First-principles data

Compound, Space group, Case, Functional, Remark, Result
Sc4As3Te, Cmmm, -, GGA-PBEsol, -, bulk elastic modulus 87 GPa
Ba2Sr4Se3Te3, C2/m, -, r²SCAN, doubtful, electron band mass 0.39 m₀
V4GaGe, P4/mmm, (001) plane strained biaxially by -2%, HSE, -, min. optical phonon freq. at Γ (imag. as negative) 142.1 cm⁻¹
Ca3S2Te, P-3m1, (0001) plane strained biaxially by -1.5%, HSE, -, calculated bandgap 1.88 eV
Sr2Mg2SiGe, P4mm, -, GGA-PBEsol, -, V/N 25.4 A^3/atom
Ag4NiAu, P4/mmm, constrained to the Rh4NiAu lattice, GAM, -, average DOS within approximately ±0.2 eV of the Fermi level 0.390 states/eV per atom
Y2NiZn, P4/mmm, -, GGA-PBEsol, doubtful, ab-plane electron-phonon resistivity at room temperature 25.29 micro-ohm cm; e-ph resistivity at room temperature (I ∥ c) 32.91 micro-ohm cm; λ_e-ph 0.404; electron MFP at room temperature 5.111 nm
Cu3VS2Te2, Cmm2, -, HSE, doubtful: it includes the strain energy of another functional's geometry, E_form -0.53 eV atom⁻¹
Ta2CuRuNi2Ga2, C222, on the lattice of V2CuRuNi2Ga2, r²SCAN, -, average DOS within approximately ±0.2 eV of the Fermi level 0.433 states/eV per atom
SrCaIr2Fe2Sn4, C222, -, HSE, not the ground state, E_form -0.29 eV atom⁻¹
Ga4NPSbAs, I-4, -, M06-SX, -, electron band mass 0.11 m₀
Pb4SSe2Te, P2/m, (001) plane strained biaxially by +0.8%, GFN1-xTB (tight binding), -, strain energy per atom 0.811 meV per atom; mean in-plane normal stress in the tension-positive convention 0.642 GPa
CdPb5Se6, C2/m, -, HSE, -, calculated bandgap 1.19 eV
Ba2SrCu3O6, C2/m, +1.6% biaxial strain in the (100) plane, r2SCAN+SOC, -, calculated bandgap 0.00 eV
Na2RuZnC6N6, Fm-3m, -, rSCAN, doubtful: it includes the strain energy of another functional's geometry, E_form -0.08 eV atom⁻¹
BeCd2ZnSe4, R3m, -, r²SCAN, -, total (electronic + ionic) dielectric constant 10.0
Lu2RuAgC, P4/mmm, -, vdW-DF2, -, E_form -0.45 eV atom⁻¹
CsK3H4O4, P1, -, GGA-PBEsol, doubtful: it relaxed to a cell whose proportions differ from the given one's by over 8%, mean electronic dielectric constant ε_∞ 2.717; n_∞ (orientational average) 1.648
Pt2IrGe, Fmmm, -, GGA-PBEsol, without LO-TO splitting, maximum zone-center phonon frequency (no LO-TO splitting) 271 cm⁻¹
SrPdAuSi2, I-4m2, -1.2% uniaxial strain along [110], rev-vdW-DF2, -, average DOS within approximately ±0.2 eV of the Fermi level 0.450 states/eV per atom; strain energy per atom 0.714 meV per atom; tension-positive uniaxial stress -0.984 GPa
AgTi4SnC2, P-6m2, -, PET-OMat-S (machine-learned potential), -, V/N 14.7 A^3/atom
RbO2Cl, Cmcm, -, GGA-PBEsol, without LO-TO splitting, maximum zone-center phonon frequency (no LO-TO splitting) 803 cm⁻¹
WSiC2, R3m, -, r2SCAN+SOC, -, V/N 11.6 A^3/atom
Cs2AgAuTiS4, C222, under an applied pressure of 0.5 GPa, GGA-PBEsol, -, calculated bandgap 1.25 eV